DFT results

Task: estimate the r²SCAN result for alpha-SnS (space group Pnma).
Answer: D$_{calc}$ 4.90 g/cm^3, formation energy with respect to competing phases -82 meV per atom and cohesive energy 3.57 eV per atom
In the lab, it shows a density of 5.22 g/cm³ (orthorhombic, 298 K) and a cohesive energy of 682 kJ/mol, or 3.53 eV per atom (heats of formation).

Task: estimate the r²SCAN result for LiVF$_{3}$ (space group I4$_{1}$22, no. 98).
Answer: maximum local moment m$_{max}$ 2.17 Bohr magnetons, spontaneous magnetization 0.00 T and energetic preference for ferromagnetism over the lowest-lying alternative ordering -43 meV per magnetic atom